Simulation summary

Formula	Space group	Case	Functional	Remark	Result
GaAlSb2	R3m	(11-20) surface, 11.0 Å film	GGA-PBE	-	average nearest-neighbour interatomic distance 2.680 Å; film thickness t from the outermost nuclear positions 9.351 Å; shortest interatomic contact 2.659 Å
Sn2GeSiO8	#35	(010) slab, 9.6 Å thin film	GGA-PBEsol	-	average nearest-neighbour interatomic distance 1.838 Å; film thickness t from the outermost nuclear positions 9.051 Å; shortest interatomic contact 1.692 Å
TiTaSi4	#38	(010) slab, 7.1 Å thin film	GGA-PBEsol	-	average nearest-neighbour interatomic distance 2.467 Å; film thickness t from the outermost nuclear positions 5.811 Å; shortest interatomic contact 2.367 Å
Sn2GeSi	Cm	(010) surface, 5.5 Å film	GGA-PBEsol	-	average nearest-neighbour interatomic distance 2.707 Å; film thickness t from the outermost nuclear positions 3.706 Å; shortest interatomic contact 2.557 Å
bcc potassium metal	-	(110) slab, 14.9 Å thin film	GGA-PBE	-	average nearest-neighbour interatomic distance 4.521 Å; film thickness t from the outermost nuclear positions 11.10 Å; shortest interatomic contact 4.521 Å
HfTiSi2	#26	(010) slab, 10.2 Å thin film	GGA-PBEsol	-	average nearest-neighbour interatomic distance 2.496 Å; film thickness t from the outermost nuclear positions 9.258 Å; shortest interatomic contact 2.372 Å
wurtzite gallium(III) arsenide	#186	(11-20) slab, 10.1 Å thin film	GGA-PBE	-	average nearest-neighbour interatomic distance 2.474 Å; film thickness t from the outermost nuclear positions 8.542 Å; shortest interatomic contact 2.443 Å
MoSeTe	#31	2D slab, number of layers: 3	PBE+D3(BJ)	-	average nearest-neighbour interatomic distance 2.605 Å; distance between the outermost atomic planes 16.77 Å; average spacing between neighboring layers 6.426 Å
Mg3SSe2	#164	(10-10) slab, 6.6 Å thin film	r²SCAN	-	average nearest-neighbour interatomic distance 2.434 Å; film thickness t from the outermost nuclear positions 5.571 Å; shortest interatomic contact 2.318 Å
PtNiSi2	#31	(100) slab, 5.3 Å thin film	GGA-PBE	-	average nearest-neighbour interatomic distance 2.309 Å; film thickness t from the outermost nuclear positions 3.390 Å; shortest interatomic contact 2.251 Å
zinc-blende gallium(III) nitride	-	(110) slab, 9.5 Å thin film	GGA-PBEsol	-	average nearest-neighbour interatomic distance 1.904 Å; film thickness t from the outermost nuclear positions 8.013 Å; shortest interatomic contact 1.844 Å
SiPb	#186	(10-10) slab, 15.3 Å thin film	GGA-PBE	-	average nearest-neighbour interatomic distance 2.699 Å; film thickness t from the outermost nuclear positions 13.43 Å; shortest interatomic contact 2.653 Å
WMoC	#18	(010) slab, 7.8 Å thin film	GGA-PBE	-	average nearest-neighbour interatomic distance 2.091 Å; film thickness t from the outermost nuclear positions 6.452 Å; shortest interatomic contact 2.076 Å
Pt2Si3	P63/mmc	(0001) surface, 6.0 Å film	GGA-PBEsol	-	average nearest-neighbour interatomic distance 2.401 Å; film thickness t from the outermost nuclear positions 3.990 Å; shortest interatomic contact 2.344 Å
SnPt2S2Te2Se2	-	2D slab	r²SCAN	-	average nearest-neighbour interatomic distance 2.509 Å; distance between the outermost atomic planes 3.248 Å; lattice constant a 6.519 Å; b-axis length 11.32 Å; average distance between Se and its 3 nearest neighbours 2.592 Å; average distance between Te and its 3 nearest neighbours 2.748 Å
CuAl2-type Ta2Ni	I4/mcm	(101) surface, 9.6 Å film	GGA-PBE	-	average nearest-neighbour interatomic distance 2.543 Å; film thickness t from the outermost nuclear positions 7.960 Å; shortest interatomic contact 2.434 Å
Ti2AlAs	#44	(100) slab, 3.4 Å thin film	GGA-PBE	-	average nearest-neighbour interatomic distance 2.581 Å; film thickness t from the outermost nuclear positions 2.091 Å; shortest interatomic contact 2.571 Å
FeVO3	#161	-	r²SCAN	doubtful	average nearest-neighbour interatomic distance 1.946 Å; c lattice constant 13.59 Å
monoclinic HfO2	P21/c	(010) surface, 5.2 Å film	GGA-PBEsol	-	average nearest-neighbour interatomic distance 1.963 Å; film thickness t from the outermost nuclear positions 4.112 Å; shortest interatomic contact 1.913 Å
CaCo2As2	#139	(101) slab, 3.7 Å thin film	GGA-PBEsol	-	average nearest-neighbour interatomic distance 2.346 Å; film thickness t from the outermost nuclear positions 3.192 Å; shortest interatomic contact 2.190 Å
NbSbF	#160	(11-20) slab, 6.1 Å thin film	GGA-PBEsol	-	average nearest-neighbour interatomic distance 2.296 Å; film thickness t from the outermost nuclear positions 5.074 Å; shortest interatomic contact 2.055 Å
InGaAlAs3	#44	(010) slab, 8.3 Å thin film	GGA-PBE	-	average nearest-neighbour interatomic distance 2.503 Å; film thickness t from the outermost nuclear positions 6.861 Å; shortest interatomic contact 2.443 Å
Pt (platinum)	-	(110) slab, 9.7 Å thin film	GGA-PBEsol	-	average nearest-neighbour interatomic distance 2.674 Å; film thickness t from the outermost nuclear positions 8.027 Å; shortest interatomic contact 2.660 Å
Mg2SSe	#156	(11-20) slab, 10.3 Å thin film	GGA-PBE	-	average nearest-neighbour interatomic distance 2.464 Å; film thickness t from the outermost nuclear positions 8.850 Å; shortest interatomic contact 2.364 Å